Computed values

The initial uptake of bis(acetylacetonato)dioxomolybdenum with no inhibitor on bare Mo(110) versus hydroxylated monoclinic ZrO₂(1̄11), with 4.5 bridging OH per nm² (precursor supplied at 10 Pa) was studied in transition-state theory on optB88-vdW//r2SCAN+rVV10 (no better than guessing on published processes) (remark: r2SCAN+rVV10 missed its lab check on sticking probabilities; first steps on ideal surfaces, not a film's selectivity; this approach missed its lab check on selectivity; uptake on Mo(110) may be too high), where its log10 of the uptake rate on Mo(110) over that on ZrO2 (150 °C) equals 0.0, its log10 of the uptake rate on Mo(110) over that on ZrO2 (250 °C) equals 0.0 and its log10 of the uptake rate on Mo(110) over that on ZrO2 (350 °C) equals 0.0.